Simulation summary

## HfO2 in Pca21, fluorine substitutional on oxygen paired with a silicon substitutional on hafnium, charge 0, spin 1/2, on the O site with 3 Hf at a mean 2.10 Å, about C1 symmetry, nucleus: Si with 3 O at 1.69 to 1.72 Å, part of the defect and with the most spin
HSE06 hybrid DFT results
remark: this charge is never the stable one; the electron may be partly the host's own
N↑ − N↓ in the atom's Voronoi cell: 0.599 electrons
s-projected spin magnetization within the atom's PAW sphere: 0.180 electrons
local p-channel spin population (PAW-sphere projection): 0.165 electrons
d contribution to the site's PAW-sphere spin magnetisation: 0.013 electrons

## wurtzite AlN, yttrium substitutional on aluminum paired with an aluminum monovacancy, charge -1, spin 1, about Cs symmetry, nucleus: Al with 4 N at 1.87 to 1.89 Å, 1.88 Å from the atom with the most spin, mean of 2 alike
DD-PBE0 on HSE06 geometries results
N↑ − N↓ in the atom's Voronoi cell: 0.005 electrons

## HfSiO4 in I41/amd, aluminum substitutional on silicon paired with a titanium substitutional on hafnium, charge 0, spin 1/2, about Cs symmetry, nucleus: Al with 4 O at 1.70 to 1.83 Å, part of the defect, 1.83 Å from the atom with the most spin
DD-PBE0 on HSE06 geometries results
N↑ − N↓ in the atom's Voronoi cell: -0.004 electrons

## c-Si, interstitial cobalt, charge 0, spin 1/2, about D3d symmetry, nucleus: Si with 4 Si at 2.36 Å, 5.9 Å from the atom with the most spin, mean of 12 alike
DD-PBE0 on HSE06 geometries results
remark: not HSE06's ground state
N↑ − N↓ in the atom's Voronoi cell: -0.002 electrons

## 4H-SiC, magnesium substitutional on silicon paired with a scandium substitutional on silicon, 4H polytype, charge -1, spin 1, on the hexagonal site of Si and the quasi-cubic site of Si, about C1 symmetry, nucleus: Si with 4 C at 1.85 to 1.89 Å, 3.44 Å from the atom with the most spin
r2SCAN on HSE06 geometries results
remark: the ground state is unsure
N↑ − N↓ in the atom's Voronoi cell: 0.001 electrons

## HfZrO4 in Pc, tungsten substitutional on hafnium paired with an oxygen monovacancy, polar orthorhombic phase, Hf and Zr in alternate (001) planes, charge +3, spin 1/2, on the O site with 2 Hf and 2 Zr at a mean 2.19 Å, about C1 symmetry, nucleus: Zr with 7 O at 2.03 to 2.32 Å, 3.4 Å from the atom with the most spin
HSE06 hybrid DFT results
N↑ − N↓ in the atom's Voronoi cell: 0.009 electrons
s-projected spin magnetization within the atom's PAW sphere: 0.004 electrons
local p-channel spin population (PAW-sphere projection): 0.001 electrons
d contribution to the site's PAW-sphere spin magnetisation: 0.006 electrons

## rutile SnO2, aluminum substitutional on tin paired with a fluorine substitutional on oxygen, charge +1, spin 1/2, about Cs symmetry, nucleus: Sn with 6 O at 2.02 to 2.24 Å, 2.24 Å from the atom with the most spin
DD-PBE0 on HSE06 geometries results
N↑ − N↓ in the atom's Voronoi cell: -0.005 electrons

## zinc-blende GaAs in F-43m, nitrogen substitutional on arsenic paired with a tin substitutional on gallium, charge 0, spin 1/2, about C3v symmetry, nucleus: Ga with 1 N at 2.03 Å and 3 As at 2.47 to 2.52 Å, 2.03 Å from the atom with the most spin, mean of 3 alike
HSE06 hybrid DFT results
N↑ − N↓ in the atom's Voronoi cell: 0.018 electrons
s-projected spin magnetization within the atom's PAW sphere: 0.002 electrons
local p-channel spin population (PAW-sphere projection): 0.007 electrons
d contribution to the site's PAW-sphere spin magnetisation: 0.001 electrons